Within r2SCAN molecular dynamics, one impact of a neutral 15 eV He atom on bare (100) face of W (incident along the normal, on a line that passes 1.36 Å from W at the top and 1.23 Å from W 1.5 Å below the top, slab at 0 K) (remark: one trajectory, not a mean) is found to have a final kinetic energy E_k of the atoms left behind after a 114 fs simulation of 0.80 eV, a ΔPE at the last time step (114 fs) of 0.67 eV and an energy transferred to the surrounding solid, modelled by damping, over the full 114 fs trajectory of 0.07 eV.